Computed values

Compound & Case & Method & Remark & Strongest-binding-site segregation energy, relative to the most stable site in bulk Al (negative if bound) [eV] \\
\hline
Ti at the Σ11 (113)[1-10] symmetric tilt grain boundary in fcc Al & 1.08 solute atoms per nm² & DFT-PBEsol & the same calculation in r2SCAN missed its lab check & -0.06 \\